| Crystal | System | Functional | Result |
|---|---|---|---|
| solid Hf(C14H18Si2)(NEt2)2 (C14H18Si2 has SMILES C[Si]1(C)c2ccc[c-]2[Si](C)(C)c2ccc[c-]21) | molecular crystal, space group P21/c, 4 formula units per primitive cell, hypothetical packing copied from the Zr analogue | rev-vdW-DF2 | Hf-N bond length (avg.) 2.099 angstrom; Hf-C bond length (avg.) 2.565 angstrom; closest intermolecular C···H contact 2.66 angstrom; closest intermolecular H···H contact 2.11 angstrom; closest intermolecular Si···H contact 3.19 angstrom |
| solid Hf(C9H27Si4)(NMe2)3 (C9H27Si4 has SMILES C[Si](C)(C)[Si-]([Si](C)(C)C)[Si](C)(C)C) | molecular crystal, space group R3c, 2 formula units per primitive cell | rev-vdW-DF2 | Hf-N bond length (avg.) 2.017 angstrom; Hf-Si bond length (avg.) 2.735 angstrom; closest intermolecular H···H contact 2.11 angstrom; closest intermolecular C···H contact 3.02 angstrom; closest intermolecular C···C contact 3.75 angstrom |